1. SrAu5 (P6/mmm): r²SCAN DOS within ~0.4 eV of EF 0.347 states/eV per atom